First-principles data

When a Si atom (in C4H12N2Si; bonded to H and 2 N, and to N of the surface) of the adsorbed product of the step N-SiH(NMe2)2* + H → N-SiH(NMe2)(NMeCH2)* + H2 (earlier: SiH(NMe2)3 binds at N-H and loses NMe2 as HNMe2) on NH2/NH-terminated β-Si3N4(0001) with 6.0 NH2 nm⁻² and 6.0 NH nm⁻² (coverage 0.67 × 10¹⁴ cm⁻²) is calculated with r2SCAN+rVV10 (remark: the product may have lower forms), the bond length Si-H is 1.49 Å, the shortest bond length Si-N is 1.71 Å, the longest bond length Si-N is 1.75 Å, the bond length Si-N (to the surface) is 1.70 Å and the height above the adsorbate-free surface's top heavy atom is 1.6 Å.
When a Si atom (bonded to 2 H and 2 Cl, and to 2 N of the surface) of intact adsorbed SiH2Cl2 on AlN(10-10) surface with every topmost Al capped by one NH2 and every topmost N by one H (coverage 1.08 × 10¹⁴ cm⁻²) is calculated with r2SCAN+rVV10 (remark: partly dissociated, with a bond stretched by over 18%), the bond length Si-H is 1.47 Å, the shortest bond length Si-Cl is 2.35 Å, the longest bond length Si-Cl is 2.44 Å, the bond length Si-N (to the surface) is 1.92 Å and the height above the adsorbate-free surface's top heavy atom is 0.9 Å.
When a Si atom (in SiH3; bonded to 3 H, and to O of the surface) of the adsorbed product of the step O-H* + SiH3(NiPr2) → O-SiH3* + HNiPr2 on hydroxyl-covered anatase TiO2(001) with a terminal OH density of 4.7 × 10¹⁴ cm⁻² (coverage 0.78 × 10¹⁴ cm⁻²) is calculated with r2SCAN+rVV10 (remark: the real surface's full reconstruction is left out; the product may have lower forms), the bond length Si-H is 1.48 Å, the bond length Si-O (to the surface) is 1.66 Å and the height above the adsorbate-free surface's top heavy atom is 1.5 Å.
We ran r2SCAN+rVV10 on a Si atom (bonded to 2 H and 2 N, and to 4 Mo of the surface) of intact adsorbed SiH2(NHtBu)2 on bare Mo(110) (coverage 0.65 per nm²) (remark: at best metastable, as a reacted form is lower) and found that its bond length Si-H is 1.68 Å, its bond length Si-N is 1.80 Å, its shortest bond length Si-Mo (to the surface) is 2.49 Å, its longest bond length Si-Mo (to the surface) is 2.88 Å and its height above the adsorbate-free surface's top heavy atom is 1.9 Å.
We ran r2SCAN+rVV10 on a Si atom (in SiH2; bonded to 2 H, and to 2 O of the surface) of the adsorbed product of the step O-H* + O-SiH2Cl* → (O)2SiH2* + HCl (earlier: SiH2Cl2 binds at O-H and loses Cl as HCl) on Si(100)-(2×1), with one OH and one H on each dimer, and every OH on the same side of the row (coverage 0.85 per nm²) (remark: the surface is metastable, as it has a lower form; the product may have lower forms) and found that its bond length Si-H is 1.48 Å, its shortest bond length Si-O (to the surface) is 1.64 Å, its longest bond length Si-O (to the surface) is 1.65 Å and its height above the adsorbate-free surface's top heavy atom is 0.8 Å.